Relaxed structures from a DFT study of N on O's site near the interface of SiO2 on the polar faces of GaN

They can include metastable forms and reference structures, such as a clean host or a free molecule. Learned potentials proposed many of the starting structures, and made any amorphous part.

A periodic cell (Ga158H12N151O145Si66, charge +1, net moment 2 μB), relaxed in HSE06:
532
Lattice="11.0371 11.4701 0 -11.9201 11.4701 0 0.483 -0.349 25.1699" pbc="T T T"
N -9.173 8.86 0.45
N 2.304 8.86 0.441
N -3.019 7.219 0.51
N -3.462 18.687 0.517
N -6.889 11.128 0.613
N 4.593 11.126 0.616
N -2.095 4.196 0.703
N 3.221 5.742 0.722
N 0.12 6.491 0.725
N -6.067 8.026 0.696
N 5.409 8.022 0.697
N -2.54 15.667 0.707
N 2.782 17.213 0.725
N -0.322 17.963 0.728
N -0.77 9.577 0.83
N -3.762 10.367 0.85
N -10.028 11.946 0.841
N -5.674 16.363 0.751
N 5.808 16.362 0.751
N -1.208 21.048 0.83
N -1.165 1.2 0.911
N 1.009 3.479 0.856
N 7.719 10.362 0.855
N 1.449 11.942 0.853
N -1.609 12.672 0.913
N -4.725 13.407 0.905
N 6.756 13.406 0.906
N 0.567 14.95 0.858
N -7.811 14.2 0.973
N 3.668 14.201 0.973
Ga -7.404 9.358 1.233
Ga 4.071 9.361 1.227
Ga -3.465 5.446 1.268
Ga 1.88 7.076 1.273
Ga -1.223 7.749 1.26
Ga -4.279 8.559 1.331
Ga 7.196 8.558 1.335
Ga -10.45 10.102 1.325
Ga 1.029 10.101 1.321
Ga -3.907 16.915 1.274
Ga 1.44 18.539 1.278
Ga -1.665 19.218 1.263
Ga -2.503 2.445 1.443
Ga 2.761 4.006 1.446
Ga -0.357 4.751 1.371
Ga 4.995 6.215 1.38
Ga -5.162 11.597 1.398
Ga 6.315 11.595 1.396
Ga -8.203 12.365 1.373
Ga 3.276 12.364 1.363
Ga -2.944 13.915 1.445
Ga 2.321 15.473 1.444
Ga -0.798 16.22 1.372
Ga 4.557 17.682 1.378
Ga 0.562 1.715 1.505
Ga -2.025 10.902 1.497
Ga 9.453 10.9 1.5
Ga 0.121 13.184 1.505
Ga -6.042 14.668 1.532
Ga 5.437 14.667 1.53
N -1.23 7.785 3.245
N -7.389 9.327 3.225
N 4.088 9.326 3.224
N -1.672 19.255 3.248
N -0.334 4.733 3.324
N -3.421 5.505 3.256
N -6.495 6.266 3.316
N 4.983 6.265 3.317
N 1.896 7.056 3.252
N -4.291 8.545 3.28
N 7.186 8.544 3.284
N -10.458 10.081 3.282
N 1.019 10.079 3.281
N -8.245 12.369 3.34
N 3.234 12.369 3.338
N -0.777 16.203 3.325
N -3.865 16.975 3.26
N 1.454 18.526 3.255
N 0.581 1.686 3.421
N -2.529 2.447 3.391
N 2.764 3.987 3.375
N -2.064 10.854 3.418
N 9.415 10.854 3.42
N -5.172 11.6 3.352
N 6.308 11.599 3.351
N 0.138 13.156 3.423
N -2.972 13.918 3.394
N -6.056 14.671 3.442
N 5.424 14.671 3.441
N 2.322 15.457 3.374
Ga 0.117 6.532 3.906
Ga -2.974 7.269 3.937
Ga -6.066 8.057 3.926
Ga 5.41 8.058 3.927
Ga -9.133 8.824 3.934
Ga 2.346 8.825 3.933
Ga -0.739 9.549 3.947
Ga -0.325 18.001 3.908
Ga -3.417 18.739 3.94
Ga -1.181 21.019 3.949
Ga -1.194 1.179 4.027
Ga 0.996 3.483 4.001
Ga -2.107 4.25 3.965
Ga -5.165 5.006 3.981
Ga 3.213 5.78 3.953
Ga -3.845 10.323 3.973
Ga 7.633 10.323 3.974
Ga -6.937 11.087 3.968
Ga 4.541 11.087 3.964
Ga -10.013 11.855 3.972
Ga 1.467 11.855 3.968
Ga -1.635 12.649 4.026
Ga -4.732 13.381 4.014
Ga 6.747 13.379 4.012
Ga -7.839 14.16 4.008
Ga 3.64 14.158 4.005
Ga 0.555 14.952 4
Ga -2.549 15.72 3.967
Ga -5.608 16.477 3.985
Ga 2.773 17.249 3.951
N 0.995 3.466 5.929
N -2.11 4.249 5.913
N -5.176 5.007 5.926
N 3.226 5.766 5.896
N 0.125 6.526 5.877
N -2.975 7.28 5.899
N -6.055 8.054 5.896
N 5.423 8.053 5.897
N -9.13 8.832 5.893
N 2.348 8.831 5.893
N -0.733 9.56 5.899
N -3.845 10.326 5.926
N 7.633 10.325 5.927
N -6.936 11.093 5.928
N 4.543 11.092 5.926
N -10.028 11.855 5.921
N 1.451 11.854 5.919
N -4.749 13.39 5.948
N 6.731 13.389 5.946
N 0.553 14.937 5.929
N -2.553 15.719 5.916
N -5.619 16.476 5.929
N 2.785 17.237 5.895
N -0.318 17.996 5.878
N -3.418 18.75 5.901
N -1.175 21.03 5.899
N -1.637 12.637 5.971
N 9.842 12.637 5.97
N -7.845 14.167 5.955
N 3.634 14.167 5.953
Ga -0.334 4.736 6.529
Ga 1.903 7.041 6.503
Ga -1.21 7.794 6.534
Ga -2.066 10.822 6.543
Ga 9.412 10.822 6.543
Ga -2.983 13.926 6.537
Ga 8.495 13.926 6.535
Ga -0.776 16.205 6.53
Ga 1.462 18.511 6.503
Ga -1.653 19.263 6.536
Ga 0.591 1.676 6.565
Ga 2.747 3.998 6.556
Ga -3.427 5.512 6.589
Ga 4.981 6.275 6.572
Ga -4.292 8.549 6.567
Ga 7.185 8.549 6.569
Ga -7.369 9.312 6.572
Ga 4.11 9.313 6.573
Ga 1.013 10.084 6.571
Ga -5.166 11.602 6.566
Ga 6.312 11.602 6.566
Ga -8.271 12.367 6.556
Ga 3.208 12.366 6.553
Ga 0.151 13.146 6.564
Ga -6.064 14.691 6.557
Ga 5.415 14.691 6.553
Ga 2.307 15.468 6.554
Ga -3.87 16.983 6.592
Ga 4.541 17.744 6.569
Ga 0.571 21.553 6.572
N 1.926 7.044 8.43
N 1.483 18.514 8.43
N 0.604 1.667 8.52
N 2.716 4.009 8.496
N -0.34 4.714 8.472
N 4.986 6.271 8.535
N -1.217 7.797 8.488
N -4.282 8.555 8.532
N 7.194 8.555 8.534
N -7.354 9.313 8.547
N 4.126 9.313 8.548
N 1.014 10.09 8.546
N -2.046 10.809 8.493
N 9.431 10.809 8.492
N -5.157 11.607 8.522
N 6.321 11.608 8.521
N -8.28 12.371 8.507
N 3.2 12.37 8.504
N 0.163 13.138 8.52
N -3.002 13.924 8.464
N 8.478 13.924 8.461
N -6.079 14.698 8.505
N 5.401 14.698 8.5
N 2.274 15.48 8.493
N -0.783 16.185 8.473
N 4.546 17.74 8.531
N -1.661 19.267 8.489
N 0.571 21.56 8.546
N -3.448 5.508 8.552
N -3.892 16.978 8.556
Ga 0.157 6.519 8.995
Ga -1.653 12.642 9.008
Ga 9.823 12.642 9.007
Ga -0.286 17.989 8.996
Ga -2.109 4.22 9.123
Ga 2.331 8.794 9.135
Ga -6.933 11.131 9.116
Ga 4.545 11.132 9.118
Ga -4.758 13.417 9.126
Ga 6.721 13.417 9.124
Ga -7.873 14.198 9.06
Ga 3.607 14.198 9.055
Ga -2.551 15.69 9.126
Ga 1.888 20.263 9.134
Ga 0.973 3.459 9.181
Ga 3.211 5.771 9.174
Ga -2.968 7.281 9.191
Ga -6.018 8.022 9.196
Ga 5.459 8.023 9.203
Ga -0.732 9.542 9.2
Ga -3.806 10.34 9.16
Ga 7.671 10.339 9.161
Ga -10.018 11.863 9.217
Ga 1.464 11.864 9.219
Ga 0.532 14.93 9.178
Ga -5.659 16.455 9.239
Ga 5.822 16.453 9.235
Ga 2.771 17.241 9.17
Ga -3.412 18.753 9.195
Ga -1.177 21.012 9.199
N 0.22 6.519 10.861
N -1.688 12.654 10.885
N 9.788 12.653 10.884
N -7.937 14.227 10.947
N 3.544 14.228 10.939
N -0.224 17.99 10.863
N -2.124 4.205 11.061
N 3.224 5.763 11.098
N 2.371 8.799 11.083
N -3.739 10.369 11.11
N 7.739 10.368 11.108
N -6.946 11.148 11.101
N 4.533 11.149 11.102
N -4.799 13.424 11.075
N 6.682 13.426 11.073
N -2.569 15.675 11.066
N 2.783 17.235 11.094
N 1.929 20.269 11.084
N 0.895 3.427 11.205
N -2.969 7.266 11.17
N -5.995 8.049 11.217
N 5.481 8.049 11.226
N -0.688 9.485 11.241
N 0.453 14.9 11.201
N 5.775 16.425 11.25
N -3.415 18.74 11.173
N -1.134 20.956 11.239
N -9.996 11.872 11.274
N 1.486 11.875 11.275
N -5.708 16.425 11.255
Ga -7.352 9.336 11.451
Ga 4.125 9.34 11.459
Ga -0.378 4.842 11.595
Ga -0.821 16.312 11.597
Ga 0.43 1.572 11.69
Ga -1.131 7.596 11.656
Ga -1.939 10.907 11.664
Ga 9.536 10.908 11.664
Ga -5.124 11.628 11.69
Ga 6.355 11.63 11.689
Ga -8.183 12.51 11.709
Ga 3.303 12.517 11.721
Ga -0.006 13.045 11.683
Ga -3 13.883 11.653
Ga 8.479 13.885 11.653
Ga -6.203 14.588 11.713
Ga 5.276 14.588 11.713
Ga -1.577 19.067 11.656
Ga 2.711 3.998 11.786
Ga -3.459 5.446 11.767
Ga 1.891 6.999 11.773
Ga 2.272 15.467 11.778
Ga -3.904 16.92 11.767
Ga 1.449 18.467 11.771
Ga -4.207 8.616 11.866
Ga 7.268 8.622 11.879
Ga 1.096 10.033 11.91
Ga 4.47 17.736 11.948
Ga 0.648 21.501 11.905
Ga 4.906 6.267 11.958
O -0.849 6.041 13.05
O -1.296 17.508 13.053
O -0.961 11.8 13.172
O 10.526 11.81 13.169
O -7.041 13.527 13.209
O 4.433 13.526 13.199
H 2.719 3.938 13.32
H 1.675 6.934 13.289
H 2.28 15.402 13.308
H 1.228 18.408 13.286
O -5.276 11.309 13.436
O 6.217 11.33 13.434
O -2.975 13.462 13.418
O 8.519 13.478 13.42
O -3.285 5.294 13.558
O -3.741 16.784 13.561
O -4.065 8.946 13.66
O 7.402 8.959 13.67
O -10.023 9.761 13.657
O 1.495 9.772 13.653
O 4.754 6.372 13.789
O 4.342 17.859 13.776
Si -1.867 5.577 14.239
Si -2.09 12.402 14.236
Si 9.394 12.41 14.237
Si -2.319 17.049 14.239
Si -4.388 10.36 14.375
Si 7.083 10.378 14.388
O -2.976 11.127 14.733
O 8.512 11.133 14.729
Si -6.969 13.893 14.805
Si 4.507 13.894 14.801
Si -9.11 9.477 14.93
Si 2.386 9.494 14.947
O -7.939 10.619 14.944
O -5.872 15.099 14.901
O 5.604 15.107 14.879
O 2.7 19.535 14.921
O -1.315 4.261 14.974
O 3.12 8.056 14.954
O 3.571 10.611 14.967
O -1.791 15.722 14.97
Si 3.915 6.665 15.133
Si 3.481 18.132 15.109
O -1.862 6.823 15.273
O 3.058 14.377 15.327
O 2.372 16.946 15.311
O -2.302 18.29 15.282
O 2.821 5.467 15.388
O -8.415 14.364 15.354
O -0.887 1.684 15.458
O -1.341 13.151 15.457
O 0.983 3.492 15.742
O -5.361 10.233 15.688
O 6.127 10.261 15.705
O -6.516 12.655 15.743
O 4.974 12.668 15.732
O 0.531 14.972 15.676
Si -0.592 3.203 15.945
Si -6.727 11.06 15.912
Si -1.033 14.673 15.926
Si 2.043 15.486 15.92
Si 2.495 3.999 15.965
O -4.12 5.843 16.03
Si 4.753 11.078 15.976
O -4.554 17.304 16.05
Si -5.148 15.781 16.18
Si 6.326 15.785 16.161
O 1.522 9.609 16.295
O 1.091 21.045 16.3
Si -2.966 6.938 16.432
Si -3.4 18.408 16.445
O -6.702 6.779 16.526
O 4.795 6.782 16.535
O -3.288 8.52 16.656
O 8.194 8.514 16.672
O -4.028 14.759 16.721
O 7.456 14.773 16.703
O -0.989 9.903 16.846
O -1.423 21.348 16.862
O -6.299 15.91 17.322
O 5.177 15.912 17.302
O -1.143 3.336 17.48
Si -2.456 9.649 17.479
Si 0.485 9.641 17.497
Si 9.017 9.65 17.495
O -7.22 10.753 17.452
O 4.263 10.805 17.492
O -1.574 14.812 17.468
O 2.168 15.584 17.506
Si 0.044 21.044 17.495
O 2.656 4.037 17.566
O -3.377 10.972 17.675
O 8.111 10.971 17.695
Si 4.82 17.402 17.843
Si 5.274 5.941 17.851
O -2.378 6.467 17.862
O -2.811 17.933 17.874
Si -2.676 3.205 18.048
Si -3.096 14.682 18.049
O 0.506 8.227 18.305
O 0.075 19.623 18.287
O -10.548 10.775 18.527
O 0.893 10.846 18.513
O -4.892 6.434 18.681
O 6.595 6.426 18.698
O -3.355 13.298 18.834
O 8.109 13.294 18.826
Si 2.716 4.923 18.895
O 4.052 5.829 18.906
Si 2.303 16.326 18.91
O 3.607 17.295 18.901
O -2.107 9.21 19.002
O 9.39 9.204 19.015
Si -6.922 11.083 18.977
Si 4.444 11.276 19.028
Si -3.864 11.789 18.989
Si 7.571 11.787 19.003
O -3.135 4.365 19.091
O 1.42 5.846 19.107
Si -3.359 5.971 19.055
O -5.48 11.725 19.146
O -3.564 15.83 19.098
Si -3.791 17.438 19.066
O 5.989 11.709 19.183
O 1.01 17.257 19.207
N -7.901 12.605 19.317
O 3.561 12.612 19.287
Si 0.964 7.333 19.571
Si 0.522 18.747 19.58
O 2.478 15.117 19.944
O 2.807 3.772 20.042
O -7.401 9.948 19.999
O 4.02 10.028 20
Si -10.71 11.289 20.051
Si 0.757 11.342 20.056
O 1.656 1.393 20.222
O 2.26 8.024 20.234
O 1.787 19.52 20.228
O -3.32 11.082 20.337
O 8.193 11.107 20.345
O 1.222 12.87 20.302
Si 2.703 13.563 20.289
O -2.894 6.631 20.445
Si -2.033 10.104 20.357
Si 9.439 10.097 20.368
Si -8.909 13.717 20.377
O -0.782 11.111 20.477
O 10.739 11.057 20.515
O -3.335 18.09 20.46
O -0.263 7.132 20.628
O -0.71 18.6 20.636
Si 2.864 9.357 20.932
Si -8.602 9.324 20.955
O 1.668 10.438 21.026
O -9.692 10.516 21.024
Si -1.721 7.362 21.288
Si -2.166 18.827 21.301
O -1.996 8.95 21.466
O -2.449 20.413 21.478
O -7.91 13.641 21.607
O 3.537 13.668 21.663
O -6.591 11.502 22.36
O 4.911 11.516 22.353
O -8.227 8.885 22.459
O 3.237 8.915 22.454
O -1.834 6.76 22.81
Si -7.07 12.948 22.825
Si 4.395 12.955 22.811
O -2.272 18.228 22.822
O -5.759 8.958 23.411
O 5.72 8.962 23.422
O 4.918 4.469 23.506
O -0.416 4.609 23.543
O 1.133 7.649 23.521
O -5.861 13.728 23.544
O 4.495 15.972 23.505
O 0.697 19.123 23.527
O -1.677 2.244 23.613
O -3.108 4.422 23.644
O 2.337 5.041 23.562
O -2.128 13.714 23.622
O 5.601 13.724 23.578
O -3.55 15.895 23.642
O -0.86 16.081 23.551
O 1.897 16.52 23.568
O 1.113 1.158 23.71
O -4.505 6.572 23.662
O 6.971 6.564 23.666
O 0.681 12.654 23.744
O 4.282 6.909 23.81
O -3.163 8.644 23.831
O 8.31 8.636 23.838
Si 2.299 8.702 23.783
Ga -5.872 10.691 23.805
O -1.573 10.662 23.837
Ga 5.602 10.703 23.794
O 9.906 10.65 23.84
O -4.135 11.222 23.808
O 7.347 11.221 23.821
O 3.829 18.395 23.825
Si 1.877 20.157 23.803
Ga 0.775 5.902 23.94
Si -2.951 7.058 23.942
O -9.76 10.207 23.855
O 1.67 10.207 23.872
O -8.251 12.576 23.921
Ga 0.335 17.37 23.943
O 3.256 12.523 23.95
Ga -5.311 15.502 23.974
Ga 6.168 15.483 23.971
Si -3.395 18.522 23.95
Ga -0.631 0.893 24.113
Si -1.68 3.779 24.051
Si 3.781 5.386 24.1
Si -5.741 7.562 24.1
Si 5.737 7.564 24.1
Ga -1.063 12.371 24.111
Si -2.122 15.25 24.055
Si 3.343 16.86 24.101
Si -3.034 10.173 24.254
Si 8.442 10.167 24.259
Si -9.601 11.756 24.259
Si 1.879 11.755 24.266
H 1.502 3.083 25.004
H -0.342 9.349 24.985
H 1.061 14.545 25.007
H -0.787 20.817 24.986
H -4.265 13.024 25.051
H 7.207 13.022 25.052
H -7.262 13.874 25.13
H 4.228 13.868 25.129
